First-principles data

Q: What does rev-vdW-DF2 give for the band of the bend of OH bonded to Si (mixed with the Si-O stretch of OH bonded to Si; motion of the slab's own bonds; 3 modes per cell) at the reacting site before the step O-H* + Si(nPr)(OMe)3 → O-Si(nPr)(OMe)2* + MeOH on low-cristobalite SiO$_{2}$(101) (single-silanol coverage: 4.9 nm⁻²) (cell area 1.6 nm²) (remark: such values missed their lab check in r2SCAN+rVV10)?
A: The intensity-weighted band centre (harmonic) is 977 cm-1.

Q: What does r²SCAN give for a Ga atom (bonded to 4 O; 3.02 Å from the defect) at interstitial H (charge -1; as a hydroxyl; nearest metals Ga at 2.4 Å, Ga at 2.5 Å, Zn at 2.8 Å, Ga at 2.9 Å and Ga at 3.0 Å) in a-Ga-Zn-O (cation ratio Ga:Zn = 5:1) (remark: such values missed their lab check; a learned potential made the glass; metals trap two of the electrons; includes a lasting rearrangement of the glass)?
A: The ⁷¹Ga quadrupole coupling constant (C_Q) is 15.0 MHz and the η$_{Q}$ is 0.68.

Q: What does r²SCAN give for bismuth replacing hafnium in B$_{2}$Hf (space group P6/mmm, hexagonal)?
A: The QTAIM atomic charge q(Bi) is 0.99 e, the magnetic moment on the Bi atom is 0 Bohr magnetons, the relaxation volume is 9.8 Å3, the d$_{min}$(Bi-B) is 2.59 Å and the d$_{min}$(Bi-Hf) is 3.14 Å.

Q: What does r²SCAN ΔSCF on r²SCAN+rVV10 geometries give for an F atom (in F5W; bonded to W; F-W 1.85 Å; one of 4 alike) of the adsorbed product of the step O-H* + WF6 → O-WF5* + HF on GaAs(110), with one OH on each top Ga and one H on each top As (coverage 0.74 per nm²) (remark: not checked against measurements; the surface is metastable, as it has a lower form; the product may have lower forms)?
A: The initial-state contribution to the F 1s core-level shift relative to F bonded to W in gas-phase WF$_{6}$ is -1.41 eV.

Task: estimate the r²SCAN result for In solute atom at the [1$\bar{1}$0]-axis Σ11 symmetric tilt CSL boundary on the (113) plane of fcc Rh (areal solute density 1/0.84 nm⁻²) (remark: only its sign was checked against measurements).
Answer: Rice-Wang change in work of separation per solute atom, solute at its most stable site on either fracture surface (negative if embrittling) -1.15 eV and change in ideal work of separation per area, solute in its most stable free-surface site on either side -0.22 J/m^2

Task: estimate the r²SCAN+rVV10 result for one Au adatom at the A step of Zn(0001), the step with a square microfacet.
Answer: relative energy of the lower-edge step site (terrace = 0) -1.079 eV

Task: estimate the PBEsol ΔSCF on r²SCAN+rVV10 geometries result for a C atom (in C2H6N; bonded to 3 H and N; one of 2 alike) of the adsorbed product of the step ZrCp(NMe2)3 → Zr(C5H5)(NMe2)2* + NMe2* on bare TiN (100) substrate (coverage 0.86 × 10¹⁴ cm⁻²) (remark: not checked against measurements; the program warned about the relaxation's electronic state; the product may have lower forms; the hole is probably overscreened in this small cell).
Answer: C 1s XPS chemical shift vs. C bonded to 3 H and N in gas-phase CpZr[N(CH3)2]3 (adsorbate-free surface work function added) -1.87 eV

Q: What does r²SCAN ΔSCF on r²SCAN+rVV10 geometries give for a surface Ta atom (bonded to 10 Ta, and to Ti of the adsorbate; level with the adsorbate-free surface's top heavy atom) beside the adsorbed product of the step Ti(NMe2)4 → Ti(NMe2)3* + NMe2* on bare Ta(110) (coverage 0.81 per nm²) (remark: its lab check passed, but had no case like this; the product may have lower forms)?
A: The E$_{B}$(Ta 4f7/2) (E$_{F}$ = 0, calibrated to one experimental line) is 21.76 eV, the ΔE$_{B}$(Ta 4f7/2) relative to the substrate line is 0.19 eV, the initial-state component of the Ta 4f7/2 binding energy shift with respect to the substrate line is 0.22 eV and the final-state relaxation term in BE(Ta 4f7/2) − BE(substrate Ta 4f7/2) is -0.03 eV.

Q: What does HSE give for a pair made of silicon replacing indium and gallium replacing indium in bixbyite In$_{2}$O$_{3}$ (space group Ia$\bar{3}$, cubic) (lowest-energy structure taken separately for each charge) (remark: not checked against measurements)?
A: The trace of the relaxation volume tensor for q = +1, E$_{F}$ at the VBM is -16.8 Å3, the ΔV$_{rel}$ (q = +1, E$_{F}$ = E$_{C}$) is -10.9 Å3, the lowest (most negative or least positive) strain derivative of the formation energy among defect orientations, (001) biaxial tension, charge state +1, Fermi level at the valence band maximum is 108 meV/%, the upper bound over defect orientations of the formation energy change per unit tensile biaxial strain in the (001) plane, charge +1, Fermi level at VBM is 234 meV/%, the lowest slope of formation energy vs. tensile strain among defect orientations, uniaxial stress along [110], charge +1, Fermi level at the valence band maximum is -31 meV/% and the max. dE_f/dε over orientations (uniaxial stress ∥ [110], tensile ε > 0, q = +1, E$_{F}$ = E$_{VBM}$) is 104 meV/%.

Q: What does HSE06 on r²SCAN geometries give for a Zn atom (bonded to 5 O; 3.57 Å from the defect) at an O vacancy with one H 3.7 Å away (charge -1; as H on metal; the missing O was bonded to 1 Ga and 3 Zn; the metals nearest to the vacant site are Ga at 1.3 Å, Ga at 1.7 Å, Zn at 2.3 Å, Zn at 3.3 Å and Zn at 3.4 Å) in amorphous In-Ga-Zn oxide (In:Ga:Zn = 1:3:6) (remark: such values missed their lab check; a learned potential made the glass; metals trap two of the electrons, and in HSE06 such forms are almost never as stable as charge +1)?
A: The QCC C_Q for Zn-67 is -26.2 MHz.

Q: What does rev-vdW-DF2 give for Ru(Me-amd)2(CO)2 adsorbed on Ru(10-15) precovered with 5.9 Si per nm² (1.69 nm² cell, Me-amd: N,N'-dimethylacetamidinate) (remark: an adsorbed state may be short-lived)?
A: The Bader net charge Q$_{ads}$ is -0.89 e, the ΔWF on adsorption is -1.17 eV and the highest harmonic vibrational frequency of the adsorbate is 3059 cm-1.

Task: estimate the PBEsol on HSE06 geometries result for a pair made of the vacancy and a substitutional antimony atom in α-Ge (at the measured lattice, charge 0, spin 1/2, about Cs symmetry, nucleus: Ge with 3 Ge at 2.47 to 2.57 Å, 3.64 Å from the atom with the most spin, mean of 2 alike) (remark: another electronic state than HSE06's).
Answer: Voronoi spin population of the atom 0.028 electrons

Q: What does r²SCAN+rVV10 give for CHF$_{3}$ adsorbed on GaN(0001) with NH$_{2}$ on 3/4 of the top Ga atoms and NH$_{3}$ on the remaining 1/4 (not dissociated, surface concentration 0.95E14 cm-2) (remark: the slab has an unscreened polarization field)?
A: The sum of the net atomic Bader charges over the adsorbate is -0.02 e and the ΔE$_{vac}$ on adsorption is 0.37 eV.

Q: What does PBEsol ΔSCF on r²SCAN geometries give for a Si atom (bonded to 3 O at 1.63 to 1.65 Å and 1 N at 1.69 Å; bonded to the added N; 2.9 Å into the amorphous SiO2 from the electrode's outer plane) at interstitial N (2.0 Å into the amorphous SiO2 from the electrode's outer plane) in a stack of amorphous SiO$_{2}$ sandwiched between TaN(001) electrodes with 4.0 additional O atoms/nm² (remark: atoms' shifts narrowly missed their lab check; one small model of the interface; atoms move off their sites; the frozen core made Si's shifts 12% too large in test molecules)?
A: The Si 2p BE shift vs. the same atom without the defect is -0.88 eV, the initial-state Si 2p binding energy shift relative to the same atom in the defect-free structure is -0.50 eV and the final-state (screening) contribution to the Si 2p binding energy shift relative to the same atom in the defect-free structure is -0.38 eV.

Task: estimate the r²SCAN-D4/SMD//B3LYP-D4 result for the aqueous cleavage of the Si-N bond of SiCl(OH)2-NHSiH3 (a cluster model of nitride with leftover Cl) by H2F3⁻ (explicit solvation by 3 further H2O, 1 mol dm⁻³ etchant, by an associative mechanism) (remark: this method missed its lab check; the change with temperature is unreliable; ωB97M-V's Si-N barriers are far below those from measured etch rates).
Answer: log10 of the reaction rate per bond in 1/s from the Eyring equation at 80 °C with 1 M etchant 7.1

Task: estimate the TASK result for an O vacancy near the interface of amorphous La2O3 on amorphous HfO2 (1.2 Å into the amorphous HfO2 from interface 2, at a site bonded to 3 Hf + 1 La) (remark: one site in one model; a metastable level in HSE06; the glass itself may hold the carrier; a lower structure may be missing; the same calculation in HSE06 missed its lab check).
Answer: thermodynamic charge-state transition energy (+2/+1) measured from the valence band top of amorphous La$_{2}$O$_{3}$ 4.01 eV

Task: estimate the LAK on r²SCAN geometries result for an O atom (bonded to 1 Ga and 3 Zn; to 1 Ga and 2 Zn without the defect; 1.92 Å from the defect) at an O vacancy holding one H (charge -1; as H on metal; the missing O was bonded to 1 Ga and 3 Zn; nearest metals Zn at 1.7 Å, Zn at 1.9 Å, Ga at 2.2 Å, Zn at 2.6 Å and Ga at 3.2 Å) in a-Ga-Zn-O (cation ratio Ga:Zn = 1:1) (remark: such values missed their lab check; a learned potential made the glass; metals trap two of the electrons).
Answer: C_Q(¹⁷O) -3.42 MHz

Task: estimate the GGA-PBEsol result for Nb_2 on Si(111) terminated with 1 ML CH$_{3}$, counted as one CH$_{3}$ per top Si atom (lowest-energy structure found, unreacted with the surface) (remark: the same calculation in r2SCAN+rVV10 missed its lab check; an atom lies within the surface; includes the cost of raising sunken adatoms to the surface; rests on an intact structure that is metastable against reacting with the surface).
Answer: −E$_{form}$ per atom of the adsorbed cluster, relative to isolated adatoms (positive = stable) -1.30 eV and E$_{detach}$ (one atom to an isolated adatom) -2.60 eV

Task: estimate the PBEsol on r²SCAN+rVV10 geometries result for a freestanding (10$\bar{1}$0)-oriented film of wurtzite AlN (P63mc, 6 cation layers thick) (1 Ga (on Al) per 92 Å² 3×2 cell, clean faces, dopants at the film centre) (remark: not checked against measurements).
Answer: solution energy (taking up wurtzite GaN and giving off wurtzite AlN) 0.056 eV per Ga and magnitude of the change in the vacuum-level step ΔE$_{vac}$ due to doping 0.00 eV

Q: What does ωB97X-D3(BJ) give for the transition state of the gas-phase abstraction Ir(EtCp)(CO)2 + O → Ir(cyclo[C(CHCH3)CHCHCHCH])(CO)2 + OH (triplet path)?
A: The absolute frequency of the imaginary mode is 1652 cm-1, the r_Ir–O (extra reactant–reactant bond) is 2.49 Å, the Mayer bond order (MBO) of the additional Ir–O bond linking the reactants is 0.39, the sum of Hirshfeld charges on the atoms of the first reactant is 0.30 e and the net spin population on the first reactant fragment is 0.90.

Q: What does PBEsol on HSE06 geometries give for scandium replacing aluminum in α-Al$_{2}$O$_{3}$ (space group R$\bar{3}$c, rhombohedral) (charge -1, spin 1/2, about C1 symmetry, nucleus: O with 3 Al at 1.81 to 1.95 Å and 1 Sc at 2.19 Å, 2.19 Å from the atom with the most spin, the 2nd highest in isotropic coupling's size of 3 such)?
A: The Fermi contact hyperfine coupling a$_{iso}$ of ¹⁷O is -21.3 MHz, the uniaxial hyperfine constant b of the oxygen-17 nucleus (A∥ = a + 2b) is -1.06 MHz, the ¹⁷O nuclear quadrupole coupling e²Qq/h is 2.60 MHz and the Voronoi spin population of the atom is 0.016 electrons.

Q: What does ωB97M-V/SMD//B3LYP-D4 give for HCl-assisted aqueous H$_{2}$O$_{2}$ oxidation of Si-H in the Si(SiH$_{3}$)$_{2}$F-H model cluster of silicon (1 mol dm⁻³ preassociated etchant, 3 further water molecules treated explicitly, oxidation in more than one elementary step) (remark: this method missed its lab check; the change with temperature is unreliable)?
A: The activation free energy at 80 °C (largest rise from the reactants or any earlier minimum) is 124.8 kJ mol⁻¹ and the common logarithm of the transition-state theory (TST) rate per bond per second with 1 molar pre-associated etchant at 80 °C is -5.6.

Q: What does r²SCAN-D4/SMD//B3LYP-D4 with 12 explicit outer waters give for the aqueous-phase reaction of [In(C$_{2}$H$_{3}$O$_{2}$)$_{2}$(H$_{2}$O)$_{4}$]⁺ with C$_{2}$H$_{3}$O$_{2}$⁻ giving [In(C$_{2}$H$_{3}$O$_{2}$)$_{3}$(H$_{2}$O)$_{3}$] + H$_{2}$O (ligand, in any protonation state: acetate) (remark: the same calculation in ωB97M-V/SMD missed its lab check; the method's mean absolute error on like measurements is 2.9 log units)?
A: The log₁₀ K$_{bind}$ (25 °C) is 3.3.

Q: What does LC-ωPBE-D3(BJ)/SMD//B3LYP-D4 with no outer waters give for the aqueous conversion of [Fe(NH2OH)2(H2O)4]²⁺ (octahedral, quintet, ligand bound by 1 O on N and 1 amine N, protonated at O on N and amine N) to [Fe(NH2OH)2(H2O)4]²⁺ (octahedral, quintet, ligand bound by 2 O on N, protonated at amine N ×2) (ligand, in any protonation state: hydroxylamine) (remark: not checked against measurements)?
A: The standard free energy change ΔG° at 25 °C is 15.2 kJ mol⁻¹.